When GaInAl2O6 [#164] is calculated with DFT-r2SCAN, the CBM effective mass is 0.30 m0.
We ran DFT-r2SCAN on KMgAgTe2 [I-4m2] and found that its CBM effective mass is 0.19 m0.
We ran DFT-PBEsol on NaAsS2 [#6] and found that its CBM effective mass is 0.25 m0.
We ran r²SCAN+D3(BJ) on KAlS2 [#15] and found that its CBM effective mass is 0.35 m0.
When MgHgCd2Te4 [#8] is calculated with DFT-r2SCAN, the CBM effective mass is 0.09 m0.
When Na2PbGeTe4 [#121] is calculated with r²SCAN+rVV10, the CBM effective mass is 0.25 m0.
When SrCaMgAsP [#36] is calculated with DFT-PBEsol, the CBM effective mass is 0.32 m0.
When SrMgBeN2 [#107] is calculated with DFT-HSE06, the CBM effective mass is 0.22 m0.
We ran PBEsol+SOC on LiAlSe2 (lithium aluminum selenide) [#115] and found that its CBM effective mass is 0.21 m0.
We ran TASK on Zr3Pt3GeSi2 [#44] (remark: doubtful) and found that its CBM effective mass is 1.07 m0.
We ran LAK on InAl4As3Bi2 [#44] and found that its CBM effective mass is 0.06 m0.
We ran DFT-r2SCAN on CsAgSiC [#40] and found that its CBM effective mass is 0.41 m0.
When Al3BP3N [#25] is calculated with r²SCAN+D3(BJ), the CBM effective mass is 0.64 m0.
When MgCdZn2O4 [#121] is calculated with vdW-DF3-opt2, the CBM effective mass is 0.17 m0.
We ran vdW-DF2 on Hf2SnSSe5 [#156] and found that its CBM effective mass is 0.55 m0.
When Tl3BiSe3 [#160] is calculated with DFT-PBEsol, the CBM effective mass is 0.39 m0.
When Zn6Se5S [#157] is calculated with DFT (LDA), the CBM effective mass is 0.10 m0.
We ran DFT-PBEsol on LiInSe2 (lithium indium selenide) [#141] and found that its CBM effective mass is 0.45 m0.
When ZnPb3O4 [#25] is calculated with DFT (LDA), the CBM effective mass is 0.78 m0.
When MnC2N2SeS [#8] is calculated with vdW-DF2 (remark: not the ground state; doubtful), the CBM effective mass is 1.67 m0.
We ran DFT (LDA) on MgCdIn4O8 [F-43m] and found that its CBM effective mass is 0.19 m0.
When Al2Sn4O11 [#2] is calculated with SCAN+rVV10, the CBM effective mass is 0.30 m0.
We ran optPBE-vdW on SrCa2TeO6 [R-3] and found that its CBM effective mass is 0.54 m0.
When Li3BiS4 [#121] is calculated with DFT-r2SCAN, the CBM effective mass is 0.77 m0.
When CdPb2Se3 [#164] is calculated with DFT-HSE06, the CBM effective mass is 0.23 m0.
We ran rev-vdW-DF2 on ordered Mg0.25Hg0.75O [#63] and found that its CBM effective mass is 0.31 m0.
When AgIn2AsS2 [I-4m2] is calculated with TASK, the CBM effective mass is 0.12 m0.
We ran GFN1-xTB (tight binding) on B3NP2 [#44] and found that its CBM effective mass is 1.14 m0.
We ran DFT (LDA) on Ag2B2S3Se [#5] and found that its CBM effective mass is 0.35 m0.
When Cs3YNb2O8 [P-3m1] is calculated with DFT-PBEsol, the CBM effective mass is 0.90 m0.
We ran DFT-r2SCAN on K2TeBr4 [#139] and found that its CBM effective mass is 0.61 m0.
We ran BEEF-vdW on CdPbTe2 [#160] and found that its CBM effective mass is 0.20 m0.